* α-Ge, substitutional C neighboring substitutional Ga, at the measured lattice, charge -1, C3v symmetry, local vibrational mode: the 2nd highest of 2: RPBE harmonic mode frequency ω (64-site supercell, Brillouin zone sampled at one point) 529 1/cm
* α-cristobalite SiO2(101) with 4.9 single silanols per nm², band of the O-H stretch of hydrogen-bonded OH bonded to Si (the lower in wavenumber of 2 such; one mode per cell) at the reacting site after the step O-HfCl3* + glycol → O-HfCl2(OCH2CH2OH)* + HCl (earlier: HfCl4 binds at O-H and loses Cl as HCl), 1.6 nm² cell: rev-vdW-DF2 (remark: such values missed their lab check in r2SCAN+rVV10; the product may have lower forms) harmonic frequency ω 3126 1/cm
* β-Si3N4(0001) covered with NH2 (6.0 nm⁻²) and NH (6.0 nm⁻²), band of the scissor of NH2 bonded to Hf (2 modes per cell) at the reacting site after the step N-Hf(NH2)(NEtMe)2* + NH3 → N-Hf(NH2)2(NEtMe)* + HNEtMe (earlier: Hf(NEtMe)4 binds at N-H and loses NEtMe as HNEtMe, then NH3 replaces the grafted group's NEtMe with NH2, releasing HNEtMe), 1.5 nm² supercell: rev-vdW-DF2 (remark: such values missed their lab check in r2SCAN+rVV10; the product may have lower forms) intensity-weighted harmonic frequency ΣI_iω_i/ΣI_i 1493 1/cm
* Si(100)-(2×1), with one H on each dimer atom, band of the bend of CH bonded to two C and Hf (mixed with the C-C stretch of CH bonded to two C and Hf; the highest in wavenumber of 6 such; one mode per cell) at the reacting site after the step Si-H* + Hf(MeCp)2Me(OMe) → Si-Hf(MeCp)2(OMe)* + CH4, 1.2 nm² cell: GGA-PBEsol (remark: the product may have lower forms) harmonic frequency ω 1393 1/cm
* Ru(0001) (clean), band of the symmetric C-H stretch of CH2 bonded to N and Ru (mixed with the symmetric C-H stretch of CH3 bonded to N; one mode per cell) at the reacting site after the step NMe2* → MeN=CH2* + H* (earlier: NMe2 is adsorbed alone), 1.0 nm² supercell: GGA-PBEsol (remark: such values missed their lab check in r2SCAN+rVV10; the product may have lower forms) harmonic frequency ω 2873 1/cm